Computed values

With r2SCAN+rVV10, we obtain for a lone Mn adatom at a square-microfaceted A step on Cu(111) an E(step foot) − E(terrace) of -0.637 eV.